L12 FePd3, Sc_Pd center, substituted fraction x = 1/24 by r2SCAN meta-GGA => density of states within about 0.4 eV of the Fermi energy 0.721 states/eV per atom, spin polarization near the Fermi level -49.40 %, net μ_spin per cell 33.68 μ_B, largest on-site spin moment 3.494 μ_B
rhombohedral Sc8SiAs3Te4 (R-3m, rhombohedral), V_As⁰ center, 32-atom host supercell by DFT-LDA => density of states within about 0.4 eV of the Fermi energy 0.479 states/eV per atom
alpha-GeSe (Pnma, orthorhombic), Nb_Ge center, doped with 6.25% niobium by DFT-LDA (remark: doubtful: the moment doesn't fit the electron count, so bands are partly filled on this k-mesh) => net μ_spin per cell 2.889 μ_B, largest on-site spin moment 1.937 μ_B
tetragonal YBiV2O8 (I-4m2, tetragonal), (100)-oriented surface, 10.8 Å thick layer by HSE12+SOC => CBM depth below vacuum 4.05 eV